Simulation summary

[PBEsol] CoNi3Si2 [P21/m], (010) surface, 5.5 Å film: density of states within about 0.2 eV of the Fermi energy = 0.785 states/eV per atom
[LDA] (010)-oriented GeSn surface [Imm2, no. 44], H-terminated 7.2 Å slab: CBM depth below vacuum = 3.95 eV